amorphous InGaZnO4 (cooled at 3 K/ps), O atom (neighbours Ga at 1.87 Å (which has 4 O), In at 2.13 Å (5 O), Zn at 2.15 Å (5 O), In at 2.55 Å (6 O); 3.91 Å from the defect) at interstitial H (charge -1; as H on metal; nearest metals Zn at 1.6 Å, Zn at 1.8 Å, Ga at 3.0 Å, Zn at 3.4 Å and Zn at 3.4 Å)
functional: HSE06 ΔSCF on r²SCAN geometries
remark: not checked against measurements; a learned potential made the glass; usually not the lowest form at this charge; includes a lasting rearrangement of the glass; without the cell's charged background, about 0.2 eV higher per unit of positive charge
ΔBE(O 1s) relative to the O mean in the defect-free film: -0.18 eV